Simulation summary

Cl adatom on Cl-precovered (9.1 per nm²), Si-terminated NbSi2(10-12), surface cell area 1.53 nm²
functional: r²SCAN+rVV10//rev-vdW-DF2
remark: the same calculation in rev-vdW-DF2 missed its lab check on clean surfaces; the surface itself rearranges; the layer rearranges into a higher form than its reference, and a lower one may exist; the layer has a lower arrangement that the search missed; the search may have missed a lower arrangement of the layer; may include a further rebuilding of the surface
adsorption energy (negative values indicate binding): -3.53 eV
ΔΔE_ads vs. clean surface (positive = weaker binding): 0.28 eV

CO molecule adsorbed on the bare (001) facet of W2N in the tetragonal β-Mo2N structure, 0.68 intact molecules per nm²
functional: rev-vdW-DF2
remark: the same calculation in r2SCAN+rVV10 missed its lab check; the surface is metastable, as it has a lower form
E_ads (negative for stable adsorption): -2.00 eV